Co₄Al (space group C2/m, monoclinic); vdW-DF; electronic density of states near the Fermi level (within about 0.4 eV) 1.086 states/eV per atom; spin polarization near the Fermi level -50.18 %; largest atomic spin magnetic moment 1.581 μ_B
Be₃ZnTe₂S₂ (space group Cmm2, orthorhombic); r²SCAN; incompressibility 71 GPa
VMo2 (space group I4/mmm), (001) surface, 9.2 Å film; MVS; electronic density of states near the Fermi level (within about 0.2 eV) 1.597 states/eV per atom
(112̄0)-oriented ZnNbF₆ surface (space group P312, trigonal), slab thickness = 7.5 Å; GGA-PBEsol; specific surface energy 0.73 J/m2
TiV₂Ir (space group P4₂/mmc, tetragonal); GGA-PBEsol; electronic density of states near the Fermi level (within about 0.4 eV) 0.841 states/eV per atom
Cs2PoI6 (space group Fm-3m), (111) surface, 6.8 Å film; HSE; specific surface energy 0.04 J/m2
GeSi₆ (space group R3̄m, rhombohedral); GFN1-xTB (tight binding); calculated width of the largest electronic gap close to EF 0.335 eV; calculated energy gap between occupied and unoccupied states 0.335 eV
Pt₃TeSSe₄ (space group P3m1, trigonal), neutral vacancy on the sulfur sublattice, supercell size: 36 atoms, reference: pure elements; r²SCAN (remark: doubtful: it includes the strain energy of another functional's geometry); defect formation energy 1.26 eV
Au (space group Im-3m), Y substituting for Au, 1 in 32; GGA-PBEsol; electronic density of states near the Fermi level (within about 0.4 eV) 0.275 states/eV per atom
(110)-oriented CaYAuSn surface (space group F4̄3m, cubic), slab thickness = 12.9 Å; GGA-PBEsol; electronic density of states near the Fermi level (within about 0.2 eV) 0.405 states/eV per atom
AgInTe2 (space group I-42d), Sb substituting for Te, 1 in 16; HSE (remark: doubtful); calculated width of the largest electronic gap close to EF 0.341 eV; vs lab value: undoped AgInTe2 (I-42d): band gap 1.0 eV (bulk)
Pt6Ge3Si (space group C2/m), neutral Pt vacancy (next to 3 Ge, 4 Pt and 2 Si), 30-atom cell, from the pure elements; r²SCAN+SOC (remark: doubtful: it includes the strain energy of another functional's geometry); defect formation energy 0.95 eV
Ca₁₂Sn₃SiO₄ (space group Im3̄m, cubic); MACE-MPA-0 (machine-learned potential); G_VRH 43.55 GPa; Young's modulus (Voigt–Reuss–Hill average) 105.2 GPa; ω_max(Γ) of the simulation cell 311.3 1/cm; ΔH_mix relative to Ca₃SnO (Pm3̄m) and Ca₃SiO (Pm3̄m) -0.212 meV per atom; Hill-averaged Poisson ratio 0.208; longitudinal wave velocity of the polycrystalline aggregate 5.905 km s⁻¹
YCo2Ga2 (space group I4/mmm), Lu substituting for Y, 1 in 5; v2-sregTM; electronic density of states near the Fermi level (within about 0.4 eV) 0.651 states/eV per atom
(010)-oriented TiWO₅ surface (space group Cm, monoclinic), slab thickness = 5.7 Å; HISS; ionization potential 8.56 eV
(010)-oriented ZrNbNiP surface (space group P2₁/m, monoclinic), slab thickness = 3.6 Å; LDA (remark: doubtful: it includes the strain energy of another functional's geometry); specific surface energy 2.54 J/m2
SnLa₂PbO₆ (space group R3, rhombohedral); MACE-MPA-0+D3(BJ) (machine-learned potential); incompressibility 77 GPa
Y₃RhSi₃ (space group P1̄, triclinic), germanium atom occupying a silicon lattice site (next to 1 Rh, 1 Si and 7 Y), substitution level 1/12; HSE; electronic density of states near the Fermi level (within about 0.4 eV) 0.429 states/eV per atom
RbBe₂F₅ (space group C2, monoclinic), neutral hydrogen interstitial, calculated in a cell of 32 atoms; HSE; maximum atomic displacement in the host lattice 0.338 Å
chalcopyrite ZnSiAs₂, niobium atom occupying a zinc lattice site, 6.25% Nb doping; GGA-PBEsol; calculated width of the largest electronic gap close to EF 0.446 eV; calculated energy gap between occupied and unoccupied states 0.078 eV; vs lab value: undoped ZnSiAs2 (I-42d): band gap 1.74 eV
tolbachite (CuCl₂) (space group C2/m, monoclinic), nanosheet, 1-layer; r²SCAN+D3(BJ); largest atomic spin magnetic moment 0.552 μ_B
Ag2InSe2S (space group Cc); GGA-PBEsol; formation energy from the elements -0.22 eV/atom
KNaCu₂Te₂ (space group P3̄m1, trigonal), bismuth atom occupying a tellurium lattice site, substitution level 1/8; MACE-MPA-0 (machine-learned potential); substitution energy E_sub 1.50 eV
Pt₄Se₅STe₂ (space group P1, triclinic); MACE-MPA-0 (machine-learned potential) (remark: doubtful: it includes the strain energy of another functional's geometry); ΔH_mix relative to Pt₂Se₃Te (Cm) and Pt₂S₃Te (Cm) 9.340 meV per atom
CdSnAs₂ (space group P4̄m2, tetragonal); HSE; calculated energy gap between occupied and unoccupied states 0.000 eV
(100)-oriented UAsTe surface (space group P4/nmm, tetragonal), slab thickness = 6.1 Å; PET-OMat-S (machine-learned potential); specific surface energy 0.91 J/m2
TeAsI (space group P21/m), sheet, 3 layers; HSE06+D3; cleaving energy 0.19 J/m2
La₆GeBi₂Te₃ (space group C2/m, monoclinic), neutral lanthanum self-interstitial, supercell size: 36 atoms, reference: pure elements; rev-vdW-DF2 (remark: doubtful: it includes the strain energy of another functional's geometry); defect formation energy 3.26 eV
Zr₂N (space group I4₁/amd, tetragonal), arsenic atom occupying a nitrogen lattice site, substitution level 1/10; HSE; electronic density of states near the Fermi level (within about 0.4 eV) 0.337 states/eV per atom
Rh₆B₂Sn₃Bi₂ (space group P6̄2m, hexagonal), neutral vacancy on the boron sublattice (site 2 of 2), calculated in a cell of 26 atoms; GGA-PBEsol; electronic density of states near the Fermi level (within about 0.4 eV) 0.418 states/eV per atom
LaAu₄AgGa₂ (space group R3̄m, rhombohedral); r²SCAN+SOC; electronic density of states near the Fermi level (within about 0.4 eV) 0.348 states/eV per atom
LiCaAs (space group P4/nmm), neutral Li-on-Ca antisite, 24-atom cell, from the pure elements; PET-OMat-S (machine-learned potential); defect formation energy 1.50 eV